We ran r2SCAN on the neutral V_Ge defect (3-fold site) in a sheet of Ge2O3 (30-atom cell) and found that its electron affinity is 2.5 eV.
We ran BLYP on Ag6Cu3AlIn2 in #12 and found that its density of states within about 0.4 eV of the Fermi level is 0.300 states/eV per atom.
When the neutral V_La defect (12-fold site) in La2Pd5Ge2 in #123 (36-atom cell, from the pure elements) is calculated with PET-OMat-S (machine-learned potential), the defect formation energy is 3.8 eV.
When B2 IrAl in Pm-3m is calculated with BLYP, the density of states within about 0.4 eV of the Fermi level is 0.370 states/eV per atom.
When the Y2PtIn(110) surface in #123 (12.5 Å film) is calculated with optB88-vdW, the density of states within about 0.2 eV of the Fermi level is 0.737 states/eV per atom.
We ran r2SCAN on Ba2AuP in #139 and found that its bulk modulus is 41 GPa.
We ran HSE12 on Co2PdPtNi5 in #8 (remark: doubtful: the cell isn't fully relaxed) and found that its theoretical band gap is 0.0 eV.
When a freestanding sheet of lead(II) oxide (PbO) in #186 (4 layers) is calculated with r2SCAN+rVV10 (remark: doubtful), the ionization potential is 4.3 eV.
When a neutral F interstitial in Ac2ZnMnO6 in C2/m (30-atom cell) is calculated with r2SCAN, the theoretical widest gap near the Fermi level is 0.891 eV and the theoretical gap between filled and empty levels is 0.817 eV.
We ran LDA on the Pu3Ga(311) surface in #221 (4.0 Å film) (remark: not the ground state) and found that its work function is 3.4 eV.
We ran r2SCAN+SOC on the neutral V_C defect (site 5 of 6) in Ta3Nb2TiC6 in #1 (24-atom cell, from the pure elements) (remark: doubtful: it includes the strain energy of another functional's geometry) and found that its defect formation energy is 0.8 eV.
We ran HSE06 on the Se_S defect (next to 1 Cd and 3 Hg) in MgCdHg6S8 in #111 (1 in 16) (remark: doubtful: it includes the strain energy of another functional's geometry) and found that its substitution energy is 0.0 eV.
We ran r2SCAN on IrRh3 in #221 and found that its density of states within about 0.2 eV of the Fermi level is 1.217 states/eV per atom and its mean Fermi velocity is 5.292 10⁵ m/s.
We ran r2SCAN on the neutral V_Te defect (site 1 of 2) in La6GeP2Te3 in #2 (36-atom cell) and found that its mean outward shift of the defect site's first shell of neighbours is 0.003 Å and its largest shift of a host atom is 0.051 Å.
We ran optB88-vdW on the Tl2PdClBr3(010) surface in #38 (10.1 Å film) and found that its ionization potential is 5.4 eV.
When the N_S defect (site 2 of 3) in NbW2S3Te3 in #8 (1 in 9) is calculated with PET-OMAD-S (machine-learned potential) (remark: doubtful: it includes the strain energy of another functional's geometry), the substitution energy is 1.3 eV.
We ran PBEsol on BaAgIn6 in #123 and found that its density of states within about 0.4 eV of the Fermi level is 0.330 states/eV per atom.
We ran HSE06 on MgIn3Ga2O8 in #44 (remark: doubtful: it includes the strain energy of another functional's geometry) and found that its energy of formation is -1.8 eV per atom.
When the RuPt(11-20) surface in #187 (4.1 Å film) is calculated with WC, the theoretical band gap is 0.0 eV.
We ran optB86b-vdW on the Mo_Al defect in WAlO4 in #12 (1 in 8) and found that its net spin moment of the cell is 3.004 μB and its largest spin moment on one atom is 2.034 μB.
We ran r2SCAN-L on MgNi6As3P in #187 (remark: doubtful: it includes the strain energy of another functional's geometry) and found that its energy of mixing from MgNi6As4 and MgNi6P4 in the P-6m2 structure is -6.733 meV/atom.
When the (11-20) surface of CaMgAu2 in R-3m (9.3 Å film) is calculated with PBEsol, the surface energy is 0.9 J/m².
When the BaMgAsH(101) surface in #129 (11.9 Å film) is calculated with HSE06, the ionization potential is 5.0 eV.
When the Ag3AsSe4(100) surface in #31 (11.9 Å film) is calculated with HSE06, the ionization potential is 5.3 eV.
We ran HISS on the SrSbO2Cl(110) surface in #11 (10.5 Å film) and found that its electron affinity is 2.3 eV.
We ran HSE06 on the Sn_In defect in Sc2InGaN4 in #160 (1 in 4) and found that its theoretical widest gap near the Fermi level is 1.796 eV and its theoretical gap between filled and empty levels is 0.000 eV.
We ran HSE06 on CuIn5S4Se4 in #111 and found that its theoretical widest gap near the Fermi level is 1.360 eV and its theoretical gap between filled and empty levels is 1.360 eV. Measurements on CuIn5S4Se4 (phase not stated) find a band gap of 1.3 eV (film, spray-pyrolysed).
When the neutral V_Y defect in Y4ZrN5 in #87 (30-atom cell) is calculated with HISS, the density of states within about 0.4 eV of the Fermi level is 0.000 states/eV per atom.
When the neutral V_Pt defect (site 4 of 4) in YPt9Ga2 in #123 (24-atom cell) is calculated with r2SCAN, the density of states within about 0.4 eV of the Fermi level is 0.552 states/eV per atom.
When the neutral V_La defect in MgLa3O in #221 (40-atom cell) is calculated with HSE06, the density of states within about 0.4 eV of the Fermi level is 0.709 states/eV per atom.
When the Te_Se defect (site 1 of 5) in Ta2W3S5Se5 in #8 (1 in 15) is calculated with vdW-DF-cx (remark: doubtful: it includes the strain energy of another functional's geometry), the substitution energy is 0.9 eV.
We ran mBJ on wurtzite magnesium telluride and found that its theoretical widest gap near the Fermi level is 3.522 eV and its theoretical gap between filled and empty levels is 3.522 eV. As measured, it has a band gap of 3.49 eV (β, wurtzite, direct).